DFT results

We ran LAK on Sc substituting for Zr in Zr2SbP (P63/mmc) (1 in 16) (remark: doubtful: it includes the strain energy of another functional's geometry) and found that its substitutional energy is -0.04 eV.
When Ga substituting for Al in VMoMnFeAl (R3m) (1 in 7) is calculated with MACE-MPA-0 (machine-learned potential), the substitutional energy is 0.31 eV.
We ran r2SCAN+D3(BJ)-ATM on S_P (6-fold site) in K1 P3 Zn4 (R-3m) (substituted fraction x = 1/12) and found that its substitutional energy is -0.18 eV.
We ran MACE-MPA-0 (machine-learned potential) on Ga substituting for Co (9-fold site) in HfCoAl (P31m) (1 in 9) and found that its substitutional energy is 0.08 eV.
We ran LDA on As_Si in Co4 Mn3 Si1 (I4/mmm) (substituted fraction x = 1/4) (remark: doubtful: it includes the strain energy of another functional's geometry) and found that its substitutional energy is 1.23 eV.
We ran PBEsol on Cu_Fe in Fe1 Ni1 Pt2 (P4/mmm) (substituted fraction x = 1/8) and found that its substitutional energy is 0.03 eV.
When Zr_Pt in Pt1 Te1 (R-3m) (substituted fraction x = 1/14) is calculated with HSE06 (remark: doubtful: it includes the strain energy of another functional's geometry), the substitutional energy is -0.74 eV.
We ran MS-PBEl on B substituting for N in Hf4MoC3N2 (R-3m) (1 in 6) (remark: doubtful: it includes the strain energy of another functional's geometry) and found that its substitutional energy is 2.48 eV.
We ran SevenNet-l3i5 (machine-learned potential) on C substituting for Zn in ZnAl2O4 spinel (Fd-3m) (1 in 8) and found that its substitutional energy is 6.99 eV.
We ran MACE-MPA-0 (machine-learned potential) on Hg substituting for Zn in Cd2ZnS3 (P63mc) (1 in 6) and found that its substitutional energy is 1.12 eV.
When Sn_Sb (site 1 of 2) in Al5 As3 Sb2 (Cm) (substituted fraction x = 1/6) is calculated with PET-MAD-S 1.6 (machine-learned potential), the substitutional energy is 1.50 eV.
We ran rVV10 on Br_Te (site 3 of 4) in Bi4 Ge1 Te7 (P-3m1) (substituted fraction x = 1/21) and found that its substitutional energy is -0.42 eV.
When Bi substituting for Sn in Ba5Al5Sn (P-6m2) (1 in 4) is calculated with HSE06, the substitutional energy is -0.92 eV.
We ran r²SCAN on Ba_Ca in cubic CaSiO3 perovskite (substituted fraction x = 1/8) and found that its substitutional energy is 2.24 eV.
When Cl_H (site 1 of 3) in Fr1 H5 Rb4 (Immm) (substituted fraction x = 1/15) is calculated with HSE06, the substitutional energy is -3.63 eV.
When Sn_Si in Hf2 Si1 (I4/mcm) (substituted fraction x = 1/8) is calculated with HSE06, the substitutional energy is 1.56 eV.
When P_Te (next to 3 Cd and 1 Hg) in Cd1 Hg3 Mg1 Te5 (Cm) (substituted fraction x = 1/15) is calculated with BLYP+D3(BJ), the substitutional energy is 0.94 eV.
When Ge_Bi (site 4 of 4) in Bi4 S1 Te5 (P1) (substituted fraction x = 1/12) is calculated with MACE-MPA-0+D3(BJ) (machine-learned potential), the substitutional energy is 0.34 eV.
When Zn_V in scheelite ScVO4 (substituted fraction x = 1/4) is calculated with PBEsol, the substitutional energy is 9.08 eV.
We ran SevenNet-l3i5 (machine-learned potential) on As_Si (site 2 of 3) in Ge12 Si3 Sn1 (P3m1) (substituted fraction x = 1/9) and found that its substitutional energy is 0.11 eV.
When Pd_S in orthorhombic InS (substituted fraction x = 1/16) is calculated with PBEsol, the substitutional energy is 1.43 eV.
When vanadium incorporated on the molybdenum sublattice in 2H-MoTe2 (substituted fraction x = 1/8) is calculated with r2SCAN+rVV10, the substitutional energy is 0.02 eV.
We ran PBEsol on Te_As in As1 Na1 Rb2 (P63/mmc) (substituted fraction x = 1/8) and found that its substitutional energy is -1.23 eV.
We ran PET-OMat-S (machine-learned potential) on Br_Te (site 1 of 2) in Ge1 P3 Te4 Y8 (R-3m) (substituted fraction x = 1/8) and found that its substitutional energy is 0.22 eV.